Simulation summary

Ni2 Sc1 Y5 Zn4 (C2/m) was studied in r2SCAN (remark: doubtful: the cell and its end members may not have kept one structure), where its energy of mixing from Sc3NiZn2 and Y3NiZn2 in the Cmmm structure equals 16.80 meV/atom.